Calculated properties

We ran PBEsol on Br_{Cl} (6-fold site) in CsLiCl2 (P4/nmm) (substituted fraction x = 1/16) and found that its substitutional energy is 0.4 eV.

We ran r2SCAN on a (110)-cut slab of MgCu2In (slab thickness of about 11 Å) and found that its average DOS within approximately ±0.2 eV of the Fermi level is 0.285 states/eV per atom.

We ran r2SCAN on Pd9AgZn2 (P4/mmm) and found that its a is 3.920 Å and its lattice parameter c is 11.56 Å.

We ran SevenNet-l3i5 (machine-learned potential) on MnWFeB2 (Cmmm) and found that its GH is 107.7 GPa, its Young's modulus (Voigt–Reuss–Hill average) is 286.6 GPa, its maximum phonon frequency at Γ (simulation cell) is 710.5 cm-1, its Mn2FeB2–W2FeB2 mixing energy (P4/mbm endmembers as reference) is 19.48 meV per atom, its Poisson's ratio (Hill) is 0.331 and its longitudinal sound speed in the polycrystalline material is 6.271 km s⁻¹.